DFT results

[GGA-PBEsol] Ta₃Mo intermetallic, (100)-oriented film, slab thickness ca. 9 Å, Miller indices {110} in the underlying cubic lattice, W substitution at the outermost Mo positions: mean distance to the nearest neighbour = 2.710 Å, height between the outermost atoms = 6.721 Å, distance from a replaced site to the nearest atom of the rest of the film = 2.679 Å
[HSE] calcium titanium oxide (CaTi₂O₄) in Cmcm, #63, antimony dopant on a titanium site, 1 in every 12 substituted (remark: doubtful: the cell isn't fully relaxed): density of states within about 0.4 eV of the Fermi level = 0.110 states/eV per atom
[GGA-PBEsol] MgScCu₂ intermetallic in Fm-3m, #225, (110) slab, 6.7 Å slab: work function = 3.7 eV
[r2SCAN+D3(BJ)-ATM] strontium gallium silicide (SrGaSi) in I4₁md, #109, neutral interstitial carbon atom, 30-atom supercell: density of states within about 0.4 eV of the Fermi level = 0.353 states/eV per atom
[HSEsol] ilmenite-type ZnGeO₃, (10-11) slab, 8.2 Å slab: electron affinity = 4.8 eV
[MACE-MPA-0 (machine-learned potential)] CaPdNi₂ intermetallic in R-3m, #166, neutral palladium monovacancy (6-fold site), 36-atom cell, μ_i = μ_i(pure element): defect formation energy = 2.1 eV
[r²SCAN] strontium lead selenide (SrPbSe₂) in R-3m, #166, neutral interstitial oxygen atom, 28-atom supercell: largest shift of a host atom = 0.364 Å
[TM] CoTeBr in C2/m, #12, neutral cobalt interstitial, 36-atom cell, μ_i = μ_i(pure element) (remark: doubtful: it includes the strain energy of another functional's geometry): defect formation energy = 1.5 eV